Computed values

At the hybrid DFT (HSE06) level, the O-site N dopant in low-density a-InGaZnO4 (5.24 g/cc) (average over 6 sites with 2 Ga and 1 Zn in the first shell of the replaced oxygen) (remark: a learned potential made the glass; not checked against measurements, and a related check on crystals missed; a single hole may be bound too weakly) shows an effective electron–electron correlation energy U of 0.79 eV.